Calculated properties

Q: What does r2SCANh give for CuFeO$_5$P [C2/c, No. 15]?
A: The largest atomic moment is 4.02 μB, the magnetisation is 0.00 T and the lead of parallel spins over the best other order is -57 meV per magnetic atom.